crystal, space group, functional, total magnetic moment allowing for noncollinear order [μB per formula unit]
cubic Mn3GaN, #221, "r²SCAN, by a search for non-collinear orders", 0.00
monoclinic Ni16CoSi7O32, #8, "r²SCAN+U, by a search for non-collinear orders", 0.00
hexagonal VPt3, #194, "r²SCAN, by a search for non-collinear orders", 0.00